Simulation summary

RPBE + transition-state theory with a kT/h prefactor predicts that a Si dangling bond (backed by three C) near the interface of SiO2 on 4H-SiC(11-20) (0.8 Å into the 4H-SiC from interface 1, total charge 0, reaction: Si-H + H2O → Si-OH + H2) (remark: one path at one site in one model; more than one step, with one saddle converged; the products have a lower arrangement; not checked against measurements) has a log10 k_r (s⁻¹, ZPE-corrected, T = 125 °C) of 10.2 and a log10 k_r (s⁻¹, ZPE-corrected, T = 400 °C) of 11.5.

r²SCAN+rVV10 + transition-state theory with a kT/h prefactor predicts that V_O near the interface of SiO2 on Si0.5Ge0.5(001), Si0.5Ge0.5 lattice-matched in plane to Si (5.7 Å into the amorphous SiO2 from interface 1, total charge 0, reaction: Si-Si + a free H atom → Si• + H-Si, or a bridge of H) (remark: one path at one site in one model; not checked against measurements) has a log10 k_r (s⁻¹, ZPE-corrected, T = 125 °C) of -5.5 and a log10 k_r (s⁻¹, ZPE-corrected, T = 400 °C) of 2.2.

RPBE + transition-state theory with a kT/h prefactor predicts that an O₂Si-back-bonded Si dangling bond near the SiO2/Si(110) interface (1.4 Å into the amorphous SiO2 from interface 1, total charge 0, reaction: Si-H + HCl → Si-Cl + H2) (remark: one path at one site in one model; the products have a lower arrangement; not checked against measurements) has a log10 k_r (s⁻¹, ZPE-corrected, T = 125 °C) of -6.2 and a log10 k_r (s⁻¹, ZPE-corrected, T = 400 °C) of 1.9.